DFT results

* LaZnAl in Imm2: r²SCAN closest Zn–Al contact distance 2.64 Å, closest La–Al contact distance 3.16 Å, closest La–Zn contact distance 3.18 Å
* CaSi3 in I4/mmm: r²SCAN nearest-neighbour spacing d(Si–Si) 2.37 Å, closest Ca–Si contact distance 3.09 Å
* Ca6Mg5Sn in Cmmm: r²SCAN closest Ca–Mg contact distance 3.34 Å, closest Ca–Sn contact distance 3.34 Å
* La4Ru3C5 in C2/m: r²SCAN nearest-neighbour spacing d(C–C) 1.34 Å, closest Ru–C contact distance 1.94 Å, closest La–C contact distance 2.56 Å
* NiAlW2O8 in P1: r2SCAN+U closest W–O contact distance 1.81 Å, closest Al–O contact distance 1.85 Å, closest Ni–O contact distance 1.97 Å
* CsAuCl2 in P63/mmc: r2SCAN+rVV10 closest Au–Cl contact distance 2.27 Å, closest Cs–Cl contact distance 3.45 Å
* ScCoRu2C in P4/mmm: r²SCAN closest Co–C contact distance 1.90 Å, closest Ru–C contact distance 2.04 Å, closest Sc–Ru contact distance 2.79 Å
* Ag2PdF6 in P-31m: r²SCAN closest Pd–F contact distance 1.95 Å, closest Ag–F contact distance 2.36 Å
* Cs2CaEuBi2 in P-4m2: r2SCAN+rVV10 closest Ca–Bi contact distance 3.27 Å, closest Eu–Bi contact distance 3.27 Å, closest Cs–Bi contact distance 3.92 Å
* La6Mg3N in R-3m: r²SCAN closest La–N contact distance 2.52 Å, nearest-neighbour spacing d(Mg–Mg) 3.53 Å
* LiBa3RhO6 in C2/c: r²SCAN closest Rh–O contact distance 1.93 Å, closest Li–O contact distance 2.18 Å, closest Ba–O contact distance 2.62 Å
* TaSbO4 in Pc: r²SCAN closest Ta–O contact distance 1.91 Å, closest Sb–O contact distance 2.04 Å
* Tl2CuAsCl6 in Fm-3m: r²SCAN closest Cu–Cl contact distance 2.46 Å, closest As–Cl contact distance 2.51 Å, closest Tl–Cl contact distance 3.52 Å
* HfCuAl5 in P4/mmm: r²SCAN closest Cu–Al contact distance 2.48 Å, nearest-neighbour spacing d(Al–Al) 2.74 Å, closest Hf–Al contact distance 2.87 Å
* KGe2V3O9 in P6_3/mmc: r2SCAN+U closest Ge–O contact distance 1.74 Å, closest V–O contact distance 1.94 Å, closest K–O contact distance 2.82 Å
* C13H10BrN3O2 in P-1: r2SCAN+rVV10 closest C–H contact distance 1.08 Å, closest C–O contact distance 1.22 Å, closest C–N contact distance 1.32 Å, nearest-neighbour spacing d(C–C) 1.35 Å, closest C–Br contact distance 1.91 Å